LiCuS (P63/mmc), +1% biaxial strain in the (0001) plane / PBE+D3 / electron effective mass 0.18 electron masses